DFT results

PBEsol+D3(BJ) run on ordered Ga0.2Al0.8P0.8As0.2 (space group Imm2, orthorhombic) (remark: doubtful) finished: electron effective mass = 0.32 m_0
GGA-PBEsol run on CaNa2Br4 (space group C2/m, monoclinic) finished: electron effective mass = 0.33 m_0
SG4 run on Sn2ZrBaO7 (space group C2, monoclinic) finished: electron effective mass = 0.44 m_0
BLYP run on ordered Rb0.5K0.5MnCl3 (space group Cmmm, orthorhombic) finished: electron effective mass = 1.64 m_0
rVV10 run on RhCo3Te4Br4 (space group R3m, rhombohedral) finished: electron effective mass = 0.78 m_0
r²SCAN run on Sn3TiS8 (space group P2/m, monoclinic) finished: electron effective mass = 0.69 m_0
GGA-PBEsol run on ordered Cd0.75Mg0.125Zn0.125S (space group Pm, monoclinic) finished: electron effective mass = 0.14 m_0
GGA-PBEsol run on ordered Sn1.5Ge1.5N4 (space group Imm2, orthorhombic) finished: electron effective mass = 0.13 m_0
revTPSS run on ordered AuAl0.5Ga0.5S2 (space group I222, orthorhombic) finished: electron effective mass = 0.34 m_0
GGA-PBEsol run on HgAg2GeS4 (space group I-4, tetragonal) finished: electron effective mass = 0.06 m_0
SOGGA run on SnPb4SeTe4 (space group R-3m, rhombohedral) (remark: doubtful) finished: electron effective mass = 0.12 m_0
MS2 run on Ag2CaS2 (space group P-3m1, trigonal) finished: electron effective mass = 0.18 m_0
DFT-LDA run on Bi5SbS4Te5 (space group Cm, monoclinic), two-dimensional structure, layer number N = 1 finished: electron effective mass = 0.11 m_0
GGA-PBEsol run on Ba2MgP2 (space group Cmc21) finished: electron effective mass = 0.44 m_0
GGA-PBEsol run on Ga2BP3 (space group Cm) finished: electron effective mass = 0.31 m_0
rSCAN run on ScAsO3 (space group R3m, rhombohedral) finished: electron effective mass = 1.08 m_0
TM run on Sn4TiS8Se2 (space group C2/m, monoclinic) finished: electron effective mass = 1.13 m_0
N12 run on ordered LaSe0.5S1.5 (space group Imm2, orthorhombic) finished: electron effective mass = 0.54 m_0
GAM run on SnTiPbBaO6 (space group Pmmm, orthorhombic) finished: electron effective mass = 0.38 m_0
PBEsol+D3(BJ) run on ordered Mg0.5Cd0.5Te0.5Se0.5 (space group Cc, monoclinic) finished: electron effective mass = 0.13 m_0
GGA-PBEsol run on AuBS2 (space group P2_1, monoclinic) (remark: doubtful) finished: electron effective mass = 0.69 m_0
r²SCAN run on ilmenite-type magnesium metagermanate finished: electron effective mass = 0.36 m_0
GGA-PBEsol run on Sn2SrCs2S4 (space group C2/m, monoclinic) finished: electron effective mass = 0.41 m_0
rVV10 run on Ga2TeSe4 (space group C2/m, monoclinic) finished: electron effective mass = 0.18 m_0
r²SCAN run on Rb2PdO2 (space group Immm) finished: electron effective mass = 2.07 m_0
AM05 run on ordered In0.8Ga0.2P0.8As0.2 (space group Imm2, orthorhombic) finished: electron effective mass = 0.05 m_0
DFT-LDA run on InNa4Br5 (space group I4/m, tetragonal) (remark: doubtful) finished: electron effective mass = 0.96 m_0
HISS run on ordered CaAl0.5Ga0.5AsO (space group Cm, monoclinic) finished: electron effective mass = 0.28 m_0
GGA-PBEsol run on PbGeSn4S4TeSe (space group Cm) finished: electron effective mass = 0.35 m_0
r²SCAN run on CaSrNCl (space group R3m, rhombohedral) finished: electron effective mass = 0.57 m_0
rVV10 run on CdI2-type silicon disulfide, two-dimensional structure, layer number N = 1 finished: electron effective mass = 0.28 m_0
GGA-PBEsol run on Sn2SiSeS3 (space group Cm) finished: electron effective mass = 0.44 m_0